According to hybrid DFT (HSE06), Ca(Y) in cubic Y2O3 (charge 0, spin 1/2, on the Y site with 6 O at a mean 2.28 Å, about C1 symmetry, nucleus: Y with 6 O at 2.22 to 2.31 Å, 2.3 Å from the atom with the most spin) (remark: a lower, rearranged state exists; the isotropic part lacks core polarization) has a ⁸⁹Y hyperfine A-tensor eigenvalue of smallest magnitude of 6.95 MHz, an intermediate-magnitude principal component of A(⁸⁹Y) of 7.61 MHz and a largest-magnitude principal value of the ⁸⁹Y hyperfine tensor of 7.97 MHz.